Computed values

## 4H-CSi, Ni at an interstitial site, global-minimum configuration found for each charge state
DD-r2SCAN results
remark: not checked against measurements
lowest principal value of the elastic dipole tensor for q = +1, EF = E_VBM (positive = expansive): 10.5 eV
P2 (principal elastic dipole components ordered P1 ≤ P2 ≤ P3, positive = expansive), q = +1, EF = E_VBM: 14.4 eV
P1 in the +1 charge state for EF = Ev (elastic dipole principal values ordered P1 ≥ P2 ≥ P3, positive for dilatation of the crystal): 16.1 eV

## monoclinic HfO2 (space group P21/c), C on O's site next to Si on Hf's site, in its lowest form at each charge
DD-r2SCAN results
remark: the supercell may bias an open shell's anisotropy; not checked against measurements
lowest principal value of the elastic dipole tensor for q = +3, EF = E_VBM (positive = expansive): -6.0 eV
P2 (principal elastic dipole components ordered P1 ≤ P2 ≤ P3, positive = expansive), q = +3, EF = E_VBM: 0.4 eV
P1 in the +3 charge state for EF = Ev (elastic dipole principal values ordered P1 ≥ P2 ≥ P3, positive for dilatation of the crystal): 7.5 eV

## wurtzite GaN, F-on-N substitution, global-minimum configuration found for each charge state
DD-r2SCAN results
remark: not checked against measurements
lowest eigenvalue of the elastic dipole tensor in charge state 0 (positive for lattice expansion): -1.5 eV
P2 (q = 0), elastic dipole tensor eigenvalue with P1 ≤ P2 ≤ P3 (positive for expansion): 9.1 eV
highest principal component of the elastic dipole tensor, P_max (charge state 0, positive for expansion of the host): 13.5 eV

## InGaZnO4 (space group P2/m), interstitial Ca, with its cations ordered, in the lowest form on its migration path
HSE06 results
remark: a rival form or path lies close; not checked against measurements
lowest principal value of the elastic dipole tensor for q = +2, EF = E_VBM (positive = expansive): 14.9 eV
P2 (principal elastic dipole components ordered P1 ≤ P2 ≤ P3, positive = expansive), q = +2, EF = E_VBM: 26.3 eV
P1 in the +2 charge state for EF = Ev (elastic dipole principal values ordered P1 ≥ P2 ≥ P3, positive for dilatation of the crystal): 41.6 eV

## wurtzite ZnO (space group P63mc), Ru on Zn's site, in its lowest form at each charge
HSE06 results
remark: not checked against measurements
lowest principal value of the elastic dipole tensor for q = +1, EF = E_VBM (positive = expansive): 6.4 eV
P2 (principal elastic dipole components ordered P1 ≤ P2 ≤ P3, positive = expansive), q = +1, EF = E_VBM: 7.7 eV
P1 in the +1 charge state for EF = Ev (elastic dipole principal values ordered P1 ≥ P2 ≥ P3, positive for dilatation of the crystal): 7.7 eV

## quartz (O2Si) (space group P3221), P-on-Si substitution, global-minimum configuration found for each charge state
DD-r2SCAN results
remark: not checked against measurements
lowest principal value of the elastic dipole tensor for q = +1, EF = E_VBM (positive = expansive): -4.3 eV
P2 (principal elastic dipole components ordered P1 ≤ P2 ≤ P3, positive = expansive), q = +1, EF = E_VBM: -2.1 eV
P1 in the +1 charge state for EF = Ev (elastic dipole principal values ordered P1 ≥ P2 ≥ P3, positive for dilatation of the crystal): -1.7 eV

## diamond cubic Si (space group Fd-3m), As on Si's site next to As on Si's site, in its lowest form at each charge
DD-r2SCAN results
lowest eigenvalue of the elastic dipole tensor in charge state 0 (positive for lattice expansion): 0.4 eV
P2 (q = 0), elastic dipole tensor eigenvalue with P1 ≤ P2 ≤ P3 (positive for expansion): 0.4 eV
highest principal component of the elastic dipole tensor, P_max (charge state 0, positive for expansion of the host): 9.7 eV

## alpha-Al2O3 (space group R-3c), interstitial Ru, in its lowest form at each charge
r2SCAN results
remark: not checked against measurements
lowest principal value of the elastic dipole tensor for q = +2, EF = E_VBM (positive = expansive): 17.2 eV
P2 (principal elastic dipole components ordered P1 ≤ P2 ≤ P3, positive = expansive), q = +2, EF = E_VBM: 17.2 eV
P1 in the +2 charge state for EF = Ev (elastic dipole principal values ordered P1 ≥ P2 ≥ P3, positive for dilatation of the crystal): 40.8 eV

## β-N4Si3, C-on-N substitution, global-minimum configuration found for each charge state
HSE06 results
remark: the supercell may bias an open shell's anisotropy; not checked against measurements
lowest eigenvalue of the elastic dipole tensor in charge state 0 (positive for lattice expansion): 0.9 eV
P2 (q = 0), elastic dipole tensor eigenvalue with P1 ≤ P2 ≤ P3 (positive for expansion): 9.2 eV
highest principal component of the elastic dipole tensor, P_max (charge state 0, positive for expansion of the host): 9.2 eV

## B31 NiSi, vanadium-on-Ni substitution
RPBE results
remark: not checked against measurements
minimum principal component of the elastic dipole tensor (positive = expansive): 2.3 eV
median of the three elastic dipole tensor eigenvalues (positive when the crystal tends to expand): 4.7 eV
highest principal component of the elastic dipole tensor, P_max (positive for expansion of the host): 7.6 eV

## C54 Si2Ti (space group Fddd), As-on-Si substitution
PBEsol results
remark: not checked against measurements
minimum principal component of the elastic dipole tensor (positive = expansive): 0.8 eV
median of the three elastic dipole tensor eigenvalues (positive when the crystal tends to expand): 2.0 eV
highest principal component of the elastic dipole tensor, P_max (positive for expansion of the host): 2.4 eV

## cubic diamond (C), B at an interstitial site, at the lowest point of the migration energy curve
r2SCAN results
remark: a rival form or path lies close; this method missed its lab check
lowest principal value of the elastic dipole tensor for q = +1, EF = E_VBM (positive = expansive): 15.2 eV
P2 (principal elastic dipole components ordered P1 ≤ P2 ≤ P3, positive = expansive), q = +1, EF = E_VBM: 24.2 eV
P1 in the +1 charge state for EF = Ev (elastic dipole principal values ordered P1 ≥ P2 ≥ P3, positive for dilatation of the crystal): 57.4 eV

## monoclinic Ga2O3, As-on-O substitution, global-minimum configuration found for each charge state
DD-r2SCAN results
remark: not checked against measurements
lowest principal value of the elastic dipole tensor for q = -1, EF = E_VBM (positive = expansive): 18.0 eV
P2 (principal elastic dipole components ordered P1 ≤ P2 ≤ P3, positive = expansive), q = -1, EF = E_VBM: 20.7 eV
P1 in the -1 charge state for EF = Ev (elastic dipole principal values ordered P1 ≥ P2 ≥ P3, positive for dilatation of the crystal): 31.8 eV

## HfZrO4 (space group Pc), Ag on Hf's site, an ordered alloy, in its lowest form at each charge
DD-r2SCAN results
remark: not checked against measurements
lowest principal value of the elastic dipole tensor for q = -3, EF = E_VBM (positive = expansive): 11.3 eV
P2 (principal elastic dipole components ordered P1 ≤ P2 ≤ P3, positive = expansive), q = -3, EF = E_VBM: 21.2 eV
P1 in the -3 charge state for EF = Ev (elastic dipole principal values ordered P1 ≥ P2 ≥ P3, positive for dilatation of the crystal): 23.8 eV

## wurtzite AlN (space group P63mc), Ge-on-Al substitution, global-minimum configuration found for each charge state
DD-r2SCAN results
remark: not checked against measurements
lowest principal value of the elastic dipole tensor for q = -1, EF = E_VBM (positive = expansive): 11.6 eV
P2 (principal elastic dipole components ordered P1 ≤ P2 ≤ P3, positive = expansive), q = -1, EF = E_VBM: 11.6 eV
P1 in the -1 charge state for EF = Ev (elastic dipole principal values ordered P1 ≥ P2 ≥ P3, positive for dilatation of the crystal): 13.8 eV

## rutile O2Sn (space group P42/mnm), F-N pair (F_O–N_O), global-minimum configuration found for each charge state
DD-r2SCAN results
remark: the supercell may bias an open shell's anisotropy; not checked against measurements
lowest principal value of the elastic dipole tensor for q = +1, EF = E_VBM (positive = expansive): -2.4 eV
P2 (principal elastic dipole components ordered P1 ≤ P2 ≤ P3, positive = expansive), q = +1, EF = E_VBM: 7.0 eV
P1 in the +1 charge state for EF = Ev (elastic dipole principal values ordered P1 ≥ P2 ≥ P3, positive for dilatation of the crystal): 11.4 eV